We ran PET-OMat-S (machine-learned potential) on CoCuAl2 (No. 225) and found that its isotropic shear modulus μ (Hill approximation) is 61.28 GPa, its E_Hill is 161.1 GPa, its elastic stiffness constant C11 is 180.1 GPa, its elastic stiffness constant C12 is 127.5 GPa, its elastic stiffness constant C44 is 106.7 GPa and its ν (Hill average) is 0.315.
We ran PET-OMAD-S (machine-learned potential) on MgHgS2 (No. 160) and found that its isotropic shear modulus μ (Hill approximation) is 15.28 GPa, its E_Hill is 42.08 GPa, its E − E(P-4m2) is 1.09 meV/atom, its ν (Hill average) is 0.377, its longitudinal sound velocity v_l (polycrystalline) is 3.920 km s⁻¹ and its polycrystalline transverse sound velocity is 1.743 km s⁻¹.
When Ba2Al3Si (No. 187) is calculated with PET-OMAD-S (machine-learned potential), the isotropic shear modulus μ (Hill approximation) is 26.96 GPa, the E_Hill is 66.11 GPa, the elastic stiffness constant C11 is 86.08 GPa, the elastic stiffness constant C12 is 31.20 GPa, the elastic stiffness constant C13 is 20.17 GPa and the elastic stiffness constant C33 is 57.35 GPa.
When TaVGe (No. 189) is calculated with MACE-MPA-0 (machine-learned potential), the isotropic shear modulus μ (Hill approximation) is 92.99 GPa, the E_Hill is 240.7 GPa, the E − E(P4/nmm) is -13.13 meV/atom, the ν (Hill average) is 0.294, the longitudinal sound velocity v_l (polycrystalline) is 5.356 km s⁻¹ and the polycrystalline transverse sound velocity is 2.892 km s⁻¹.
When Cd4Mg2Se3STe2 (C2) is calculated with GGA-PBEsol, the isotropic shear modulus μ (Hill approximation) is 14.44 GPa, the E_Hill is 39.32 GPa, the ν (Hill average) is 0.361, the longitudinal sound velocity v_l (polycrystalline) is 3.684 km s⁻¹ and the polycrystalline transverse sound velocity is 1.717 km s⁻¹.
When VMoP2 (No. 26) is calculated with PET-MAD-S 1.6 (machine-learned potential), the isotropic shear modulus μ (Hill approximation) is 120.2 GPa, the E_Hill is 288.9 GPa, the ν (Hill average) is 0.202, the longitudinal sound velocity v_l (polycrystalline) is 7.181 km s⁻¹, the polycrystalline transverse sound velocity is 4.388 km s⁻¹ and the θ_D^el is 600.2 K.
We ran GGA-PBEsol on ScCu4Ga (No. 216) and found that its isotropic shear modulus μ (Hill approximation) is 63.22 GPa, its E_Hill is 164.1 GPa, its elastic stiffness constant C11 is 197.6 GPa, its elastic stiffness constant C12 is 104.0 GPa, its elastic stiffness constant C44 is 77.33 GPa and its ν (Hill average) is 0.298.
We ran PET-MAD-S 1.6 (machine-learned potential) on Ti2Ru3AgAl2 (I-4m2) and found that its isotropic shear modulus μ (Hill approximation) is 84.95 GPa, its E_Hill is 219.9 GPa, its elastic stiffness constant C11 is 296.6 GPa, its elastic stiffness constant C12 is 123.0 GPa, its elastic stiffness constant C13 is 129.7 GPa and its elastic stiffness constant C33 is 248.7 GPa.
When CaWS4 (No. 88) is calculated with PET-MAD-S 1.6 (machine-learned potential), the isotropic shear modulus μ (Hill approximation) is 17.03 GPa, the E_Hill is 45.23 GPa, the elastic stiffness constant C11 is 74.33 GPa, the elastic stiffness constant C12 is 32.96 GPa, the elastic stiffness constant C13 is 32.10 GPa and the elastic stiffness constant C33 is 56.06 GPa.
When zincblende magnesium selenide (at a pressure of 1.5 GPa) is calculated with DFT-LDA, the isotropic shear modulus μ (Hill approximation) is 14.65 GPa, the E_Hill is 40.49 GPa, the elastic stiffness constant C11 is 67.41 GPa, the elastic stiffness constant C12 is 52.02 GPa and the elastic stiffness constant C44 is 22.50 GPa.
We ran PET-OMat-S (machine-learned potential) on TiMoCAs (No. 187) and found that its isotropic shear modulus μ (Hill approximation) is 109.5 GPa, its E_Hill is 276.7 GPa, its elastic stiffness constant C11 is 312.4 GPa, its elastic stiffness constant C12 is 127.7 GPa, its elastic stiffness constant C13 is 138.8 GPa and its elastic stiffness constant C33 is 322.9 GPa.
When V3Si2Ge4 (No. 5) is calculated with MACE-MPA-0 (machine-learned potential), the isotropic shear modulus μ (Hill approximation) is 118.7 GPa, the E_Hill is 290.2 GPa, the maximum phonon frequency at Γ (simulation cell) is 335.8 1/cm, the VGe2–VSi2 mixing energy (P6222 endmembers as reference) is 22.94 meV/atom, the ν (Hill average) is 0.223 and the longitudinal sound velocity v_l (polycrystalline) is 7.089 km s⁻¹.
We ran PET-OMAD-S (machine-learned potential) on zirconium silicon sulfide (No. 129) and found that its isotropic shear modulus μ (Hill approximation) is 84.26 GPa, its E_Hill is 208.0 GPa, its elastic stiffness constant C11 is 240.3 GPa, its elastic stiffness constant C12 is 93.53 GPa, its elastic stiffness constant C13 is 73.87 GPa and its elastic stiffness constant C33 is 216.1 GPa.
We ran GGA-PBEsol on In2GaAlSb4 (No. 115) and found that its isotropic shear modulus μ (Hill approximation) is 23.52 GPa, its E_Hill is 60.30 GPa, its elastic stiffness constant C11 is 81.23 GPa, its elastic stiffness constant C12 is 22.84 GPa, its elastic stiffness constant C13 is 35.12 GPa and its elastic stiffness constant C33 is 65.90 GPa.
When Zr2AgAuZn2 (No. 187) is calculated with PET-MAD-S 1.6 (machine-learned potential), the isotropic shear modulus μ (Hill approximation) is 39.86 GPa, the E_Hill is 106.0 GPa, the elastic stiffness constant C11 is 185.5 GPa, the elastic stiffness constant C12 is 85.28 GPa, the elastic stiffness constant C13 is 78.19 GPa and the elastic stiffness constant C33 is 112.7 GPa.
We ran SevenNet-0 (machine-learned potential) on Sr3Ca3SiS8 (R-3m) and found that its isotropic shear modulus μ (Hill approximation) is 28.29 GPa, its E_Hill is 71.99 GPa, its elastic stiffness constant C11 is 86.54 GPa, its elastic stiffness constant C12 is 32.63 GPa, its elastic stiffness constant C13 is 36.66 GPa and its elastic stiffness constant C33 is 89.69 GPa.
We ran PET-OMat-S (machine-learned potential) on MgMnNi2C (No. 123) (remark: not the ground state) and found that its isotropic shear modulus μ (Hill approximation) is 88.93 GPa, its E_Hill is 224.0 GPa, its elastic stiffness constant C11 is 285.9 GPa, its elastic stiffness constant C12 is 79.42 GPa, its elastic stiffness constant C13 is 68.60 GPa and its elastic stiffness constant C33 is 403.1 GPa.
We ran PET-OMAD-S (machine-learned potential) on In2BAlAs4 (No. 160) and found that its isotropic shear modulus μ (Hill approximation) is 28.26 GPa, its E_Hill is 74.13 GPa, its elastic stiffness constant C11 is 97.53 GPa, its elastic stiffness constant C12 is 46.92 GPa, its elastic stiffness constant C13 is 40.44 GPa and its elastic stiffness constant C33 is 146.1 GPa.
We ran GGA-PBEsol on Cs4GaBr5 (No. 79) and found that its isotropic shear modulus μ (Hill approximation) is 5.39 GPa, its E_Hill is 14.05 GPa, its elastic stiffness constant C11 is 25.48 GPa, its elastic stiffness constant C12 is 6.33 GPa and its elastic stiffness constant C13 is 4.07 GPa.
When Rb2K2CdP2 (R-3m) is calculated with PET-OMat-S (machine-learned potential), the isotropic shear modulus μ (Hill approximation) is 7.42 GPa, the E_Hill is 18.94 GPa, the elastic stiffness constant C11 is 25.06 GPa, the elastic stiffness constant C12 is 9.79 GPa, the elastic stiffness constant C13 is 6.00 GPa and the elastic stiffness constant C33 is 33.28 GPa.
When Ti2Bi5Se12 (No. 12) is calculated with MACE-MPA-0 (machine-learned potential), the isotropic shear modulus μ (Hill approximation) is 12.55 GPa, the E_Hill is 34.42 GPa, the ν (Hill average) is 0.371, the longitudinal sound velocity v_l (polycrystalline) is 3.085 km s⁻¹, the polycrystalline transverse sound velocity is 1.396 km s⁻¹ and the θ_D^el is 153.7 K.
When Mg2Bi2O7 (C2/m) is calculated with GGA-PBEsol, the isotropic shear modulus μ (Hill approximation) is 24.25 GPa, the E_Hill is 66.14 GPa, the ν (Hill average) is 0.364, the longitudinal sound velocity v_l (polycrystalline) is 4.383 km s⁻¹ and the polycrystalline transverse sound velocity is 2.029 km s⁻¹.
When Be4SeTe3 (P-4m2) is calculated with PET-OMAD-S (machine-learned potential), the isotropic shear modulus μ (Hill approximation) is 41.56 GPa, the E_Hill is 102.1 GPa, the elastic stiffness constant C11 is 124.5 GPa, the elastic stiffness constant C12 is 21.90 GPa, the elastic stiffness constant C13 is 42.50 GPa and the elastic stiffness constant C33 is 101.6 GPa.
When CdAl4P4Se (No. 160) is calculated with MACE-MPA-0 (machine-learned potential), the isotropic shear modulus μ (Hill approximation) is 34.38 GPa, the E_Hill is 90.55 GPa, the elastic stiffness constant C11 is 140.1 GPa, the elastic stiffness constant C12 is 57.96 GPa, the elastic stiffness constant C13 is 49.44 GPa and the elastic stiffness constant C33 is 148.6 GPa.
When Hf4AlSnC2 (No. 187) is calculated with PET-OMAD-S (machine-learned potential), the isotropic shear modulus μ (Hill approximation) is 86.22 GPa, the E_Hill is 212.1 GPa, the elastic stiffness constant C11 is 245.3 GPa, the elastic stiffness constant C12 is 74.01 GPa, the elastic stiffness constant C13 is 75.65 GPa and the elastic stiffness constant C33 is 237.4 GPa.
We ran r²SCAN on Ga3AlAs2Sb2 (No. 160) and found that its isotropic shear modulus μ (Hill approximation) is 37.11 GPa, its E_Hill is 92.43 GPa, its elastic stiffness constant C11 is 113.3 GPa, its elastic stiffness constant C12 is 36.12 GPa, its elastic stiffness constant C13 is 29.55 GPa and its elastic stiffness constant C33 is 127.5 GPa.
When In3Ga3Sb2P4 (No. 8) is calculated with PET-OMat-S+D3(BJ) (machine-learned potential), the isotropic shear modulus μ (Hill approximation) is 30.43 GPa, the E_Hill is 78.03 GPa, the maximum phonon frequency at Γ (simulation cell) is 340.5 1/cm, the InGaP2–InGaSb2 mixing energy (Cm endmembers as reference) is 40.83 meV/atom, the ν (Hill average) is 0.282 and the empirical Vickers hardness estimate is 4.595 GPa.
When LaTiPd2Zn (I-4m2) is calculated with SevenNet-l3i5 (machine-learned potential), the isotropic shear modulus μ (Hill approximation) is 17.35 GPa, the E_Hill is 49.14 GPa, the elastic stiffness constant C11 is 110.7 GPa, the elastic stiffness constant C12 is 86.40 GPa, the elastic stiffness constant C13 is 86.81 GPa and the elastic stiffness constant C33 is 144.1 GPa.
When InB3P2As2 (No. 38) is calculated with HSE, the isotropic shear modulus μ (Hill approximation) is 70.86 GPa, the E_Hill is 175.2 GPa, the ν (Hill average) is 0.236, the empirical Vickers hardness estimate is 10.70 GPa, the longitudinal sound velocity v_l (polycrystalline) is 6.641 km s⁻¹ and the polycrystalline transverse sound velocity is 3.903 km s⁻¹.
When MgPd3Ni2 (No. 164) is calculated with EAM (force field), the isotropic shear modulus μ (Hill approximation) is 23.81 GPa, the E_Hill is 67.28 GPa, the elastic stiffness constant C11 is 211.7 GPa, the elastic stiffness constant C12 is 120.6 GPa, the elastic stiffness constant C13 is 87.58 GPa and the elastic stiffness constant C33 is 162.6 GPa.
We ran PET-OMat-S (machine-learned potential) on Ta2SiGe (Cmmm) and found that its isotropic shear modulus μ (Hill approximation) is 72.56 GPa, its E_Hill is 189.1 GPa, its ν (Hill average) is 0.303, its longitudinal sound velocity v_l (polycrystalline) is 4.695 km s⁻¹, its polycrystalline transverse sound velocity is 2.495 km s⁻¹ and its θ_D^el is 326.2 K.
When BaMgGa3 (No. 119) is calculated with PET-OMAD-S (machine-learned potential), the isotropic shear modulus μ (Hill approximation) is 26.90 GPa, the E_Hill is 66.55 GPa, the elastic stiffness constant C11 is 67.03 GPa, the elastic stiffness constant C12 is 29.30 GPa, the elastic stiffness constant C13 is 29.38 GPa and the elastic stiffness constant C33 is 69.77 GPa.